[LC-ωPBE-D3(BJ)/SMD//B3LYP-D4] reaction H2O2 + SiH(OH)(SiH3)2 → H2O + SiH(OH)(SiH3)(OSiH3) in aqueous solution, purely implicit solvation in pure water, undissociated molecules at 1 M (remark: checked against only a few measurements): Gibbs energy of reaction at 25 °C = -516.2 kJ/mol
[ωB97M-V/SMD//B3LYP-D4] reaction SiF3(N(SiH3)2) + NH2OH → SiF3(ONH2) + SiH3(NHSiH3) in aqueous solution, purely implicit solvation in pure water, undissociated molecules at 1 M (remark: checked against only a few measurements): Gibbs energy of reaction at 25 °C = -20.2 kJ/mol, electronic energy of reaction = -13.1 kJ/mol
[LC-ωPBE-D3(BJ)/SMD//B3LYP-D4] reaction in water with HF and Sn(OH)3(OSn(OH)3) as reactants and SnF(OH)3 and Sn(OH)4 as products, purely implicit solvation in pure water, undissociated molecules at 1 M (remark: checked against only a few measurements; the continuum hydrates HF too weakly): Gibbs energy of reaction at 25 °C = -36.9 kJ/mol
[ωB97M-V/SMD//B3LYP-D4] reaction CH3C(O)OOH + SiF(OH)2(SiH3) → CH3COOH + SiF(OH)2(OSiH3) in aqueous solution, purely implicit solvation in pure water, undissociated molecules at 1 M (remark: checked against only a few measurements): Gibbs energy of reaction at 25 °C = -547.5 kJ/mol, electronic energy of reaction = -555.1 kJ/mol